Simulation summary

Crystal; Symmetry; Method; Volume [Å3/atom]
C2TaV2; C2/c; HSE; 10.9
B2Mo2V; P4/mbm; GGA-PBEsol; 10.6
AsPdSb; Pmn2_1; HSE; 21.0
Pb2Sn2Se2STe; Pmmm; r²SCAN; 28.9
COZr4; P2/m; MACE-MPA-0 (machine-learned potential); 16.5
Cu2SnTe3; Cm; GGA-PBEsol; 28.0
AuBi3Ni; P2_1/m; GGA-PBEsol; 24.0
C4HfNbW2; Pmm2; HSE; 10.9
AsSc2; P4/nmm; r2SCAN+rVV10; 19.6
CaS3; Aea2; LDA; 20.4
Li2Mg2PSb; P4mm; GGA-PBEsol; 21.1
Cs2NaAsBr6; Fm-3m; HSE; 35.0